Computed values

* ZrReSi [P-62m], (10-10) surface, 6.0 Å film: r²SCAN density of states N(E) averaged over approximately E_F ± 0.2 eV 0.627 states/eV per atom
* HfW2GeO8 [Immm]: SevenNet-l3i5 (machine-learned potential) (remark: doubtful: it relaxed to a cell whose proportions differ from the given one's by over 8%) mean atomic volume 11.8 A^3/atom
* magnesium aluminium hydride, V_Al[0] in a sheet, 44 atoms/cell: PBEsol total magnetic moment per cell 3 μB, maximum site-projected spin moment 0.721 μB
* W3Mo2, (100) film, about 13 Å thick ({211} on the underlying cubic axes): PBE theoretical band gap 0.00 eV
* (100) InAl₂As₃ surface [I4̄m2, no. 119], 4.1-Å-thick slab: PET-OMat-S (machine-learned potential) γ_surf 0.50 J/m^2
* (112̄0) MnHgSeTe surface [P3m1, no. 156], 8.8-Å-thick slab: LDA (remark: not the ground state; doubtful: it includes the strain energy of another functional's geometry) γ_surf 0.33 J/m^2
* fluorite-type cobalt disilicide, Si_Co[0], 24 atoms/cell: PBE density of states N(E) averaged over approximately E_F ± 0.4 eV 0.259 states/eV per atom
* GaAlN2 [P3m1], neutral H interstitial, 36-atom cell, from the pure elements: PET-OMat-S (machine-learned potential) formation enthalpy 1.92 eV
* stishovite (silicon(IV) oxide) [P4₂/mnm, no. 136], (110) facet, 12.0-Å-thick slab: PBE conduction band minimum below the vacuum level 4.00 eV; vs experiment: SiO2 (amorphous): electron affinity 0.9 eV (298 K)
* (112̄0) R8 germanium surface [R3̄, no. 148], 6.2 Å layer with hydrogen surface passivation: PBE conduction band minimum below the vacuum level 3.73 eV
* CdZnO2 [Pmc21], (010) surface, 12.0 Å film: LDA theoretical direct gap E_g,dir 0.453 eV
* Ti₃Mo₂WSe₁₂ [P6̄2m, no. 189]: PBE+D3(BJ) mixing energy relative to TiMoSe₄ and TiWSe₄ in the P6̄m2 structure -0.852 meV/atom